DFT results

Task: estimate the GGA-PBEsol result for Pt solute at the Σ5(310)[001] STGB in fcc Cu (areal solute density 1/0.81 nm⁻²) (remark: only its sign in r2SCAN was checked against measurements).
Answer: Rice-Wang change in the work of separation per solute atom (negative if embrittling) (solute at its most stable site on either fracture surface) 0.31 eV

Q: What does r²SCAN give for a Zn atom (bonded to 4 O; to 5 O without the defect; 2.92 Å from the defect) at an O vacancy (charge +2; the missing O was bonded to 3 In and 1 Zn; nearest metals In at 2.2 Å, In at 2.4 Å, In at 2.4 Å, Zn at 2.9 Å and Ga at 3.5 Å) in amorphous In-Ga-Zn oxide (In:Ga:Zn = 2:1:1) (remark: not checked against measurements; a learned potential made the glass; includes a lasting rearrangement of the glass; without the cell's charged background, about 0.2 eV higher per unit of positive charge; with the core hole its sign may differ)?
A: The initial-state Zn 1s binding-energy shift (relative to its element's mean in the defect-free film) is -0.22 eV and the initial-state Zn 1s binding-energy shift (relative to the same atom without the defect) is 0.20 eV.

Q: What does r2SCAN on HSE06 geometries give for a substitutional Mn impurity at the La site (MnLa) in A-La2O3 (charge -1, spin 5/2, about C3v symmetry, nucleus: O with 1 Mn at 2.08 Å and 3 La at 2.41 to 2.48 Å, 2.08 Å from the atom with the most spin, mean of 3 alike) (remark: in a test radical the isotropic part was over 25% off the all-electron value)?
A: The isotropic ¹⁷O hyperfine coupling a is -5.56 MHz and the axial ¹⁷O hyperfine coupling b (A∥ = a + 2b) is 0.44 MHz.

Task: estimate the r²SCAN result for an O atom (bonded to 2 In and 2 Zn; 3.68 Å from the defect) at interstitial H (charge +1; as a hydroxyl; nearest metals Zn at 2.5 Å, Zn at 2.5 Å, In at 2.7 Å, In at 2.7 Å and In at 2.8 Å) in amorphous In-Zn oxide (In:Zn = 5:1) (remark: not checked against measurements; a learned potential made the glass; without the cell's charged background, about 0.2 eV higher per unit of positive charge; with the core hole its sign may differ).
Answer: initial-state O 1s binding-energy shift (relative to its element's mean in the defect-free film) -0.31 eV and initial-state O 1s binding-energy shift (relative to the same atom without the defect) -0.01 eV